Formula  Symmetry  Method  Result
BaLaMg₂Co  P4/mmm  r2SCAN meta-GGA  theoretical band gap 0.00 eV
BiCu₆O₈Br  Fm3̄m  r2SCAN meta-GGA  states at Fermi level with spin-orbit coupling 0.04 per eV per atom
Y₆PdTe₂  P6̄2m  r2SCAN+rVV10  mean Bader basin volume (Y) 21.4 Å³; mean Bader basin volume (Pd) 35.0 Å³; mean Bader basin volume (Te) 39.5 Å³
CsCuHfTe₂S  Cmcm  r2SCAN+rVV10  band centre from the valence band top (filled shells, Te 5s) -11.45 eV; electrons per atom (filled shells, Te 5p) 4.7; band centre from the valence band top (filled shells, Te 5p) -2.84 eV; electrons per atom (filled shells, S 3p) 4.9; band centre from the valence band top (filled shells, S 3p) -3.92 eV